Simulation summary

| crystal | symmetry | case | functional | remark | isotropic HFCC of titanium-47 [MHz] |
|---|---|---|---|---|---|
| rutile TiO2 | P4_2/mnm | V(O)-Al(Ti), charge 0, spin 1/2, about C1 symmetry, nucleus: Ti with 6 O at 1.91 to 2.01 Å, 3.54 Å from the atom with the most spin | PBEsol on HSE06 geometries | hardly checked against measurements for such a metal; much of the isotropic part may be the PAW potential's error; the orbital term is left out, and may be large | -1.19 |